DFT results

* pristine NiAl (110) facet, C atom (bonded to H, C and S, and to Al of the surface; one of 2 alike) of intact adsorbed thiophene, coverage 1.08 per nm²: RPBE ΔSCF on r2SCAN+rVV10 geometries (remark: not checked against measurements) core-level C 1s binding-energy shift (relative to C bonded to H, C and S in gaseous thiophene, after adding the adsorbate-free surface's work function) -2.10 eV
* pristine RuAl (110) facet, C atom (bonded to H, 2 C and Ni, and to Ru of the surface; one of 2 alike) of intact adsorbed NiCp2, coverage 1.00 per nm²: RPBE ΔSCF on r2SCAN+rVV10 geometries (remark: not checked against measurements; partly dissociated, with a bond stretched by over 18%) ΔEB(C 1s) relative to C bound to 4 H in CH4(g), with the adsorbate-free work function φ added to the Fermi-referenced EB -1.99 eV
* bare monoclinic ZrO2(-111), C atom (in C3H8N; bonded to 3 H and N) of the adsorbed product of the step Hf(NEtMe)4 → Hf(NEtMe)3* + NEtMe*, coverage 0.75 per nm²: PBEsol ΔSCF on r2SCAN+rVV10 geometries (remark: not checked against measurements; the product may have lower forms) C 1s core-electron binding energy (CEBE) relative to that of C with 3 H and one N as bonded neighbors in the free TEMAH molecule -0.64 eV
* 4H-SiC slab with SiO2-covered polar surfaces, C atom (bonded to 4 Si at 1.86 to 1.90 Å; 3.1 Å from the defect's centre; 6.4 Å into the 4H-SiC from the interface at the Si face (0001) of 4H-SiC) at Si on C's site (charge 0; 6.4 Å into the 4H-SiC from the interface at the Si face (0001) of 4H-SiC) in a stack: HSE06 ΔSCF (remark: atoms' shifts narrowly missed their lab check; one small model of the interface) ΔBE(C 1s) vs. the interior average of defect-free 4H-SiC -0.03 eV
* p(2×1)-O/Mo(110) (0.5 ML, threefold hollow), C atom (bonded to H, 2 C and Ru; one of 4 alike) of intact adsorbed tricarbonyl(1,3-cyclohexadiene)ruthenium, coverage 0.89 per nm²: RPBE ΔSCF on r2SCAN+rVV10 geometries (remark: not checked against measurements; at best metastable, as a reacted form is lower) core-level C 1s binding-energy shift (relative to C bonded to H, 2 C and Ru in gaseous Ru(chd)(CO)3, 1.41, 1.43 and 2.19 Å from its heavy neighbours, after adding the adsorbate-free surface's work function) -1.37 eV
* clean CoSi2(111) surface with Si–Co–Si trilayer termination, C atom (bonded to H, O and 2 C) of intact adsorbed AlMe2(OiPr), coverage 0.91 per nm²: r2SCAN ΔSCF on r2SCAN+rVV10 geometries (remark: not checked against measurements; at best metastable, as a reacted form is lower) core-level C 1s binding-energy shift (relative to C bonded to H, O and 2 C in gaseous AlMe2(OiPr), after adding the adsorbate-free surface's work function) -0.51 eV, initial-state part of the C 1s shift (relative to C bonded to H, O and 2 C in gaseous AlMe2(OiPr), after adding the adsorbate-free surface's work function) 1.58 eV, final-state (screening) part of the C 1s shift (relative to C bonded to H, O and 2 C in gaseous AlMe2(OiPr), after adding the adsorbate-free surface's work function) -2.09 eV
* O(2×2)/Ru(0001) surface with hcp-site O at 1/4 ML coverage, C atom (bonded to 3 H and Si; one of 2 alike) of intact adsorbed SiMe2(NMe2)2, coverage 0.99 per nm²: PBEsol ΔSCF on r2SCAN+rVV10 geometries (remark: not checked against measurements; the hole is probably overscreened in this small cell; a charge-transfer final state, so the main line may lie higher) C 1s core-level shift (CLS) referenced to C with 3 H and one Si as neighbors in the free SiMe2(NMe2)2 molecule, with the adsorbate-free substrate's work function added 0.62 eV
* amorphous SiO2 with 4.1 OH groups/nm², C atom (in a molecule with no bond to the surface; bonded to 3 H and Si; one of 3 alike) of intact adsorbed SiMe3(NEt2), coverage 0.69 per nm²: PBEsol ΔSCF on r2SCAN+rVV10 geometries (remark: not checked against measurements; one small patch, and a learned potential made the glass; the surface is metastable, as it has a lower form; at best metastable, as a reacted form is lower) core-level C 1s binding-energy shift (relative to C bonded to 3 H and Si in gaseous SiMe3(NEt2)) -0.14 eV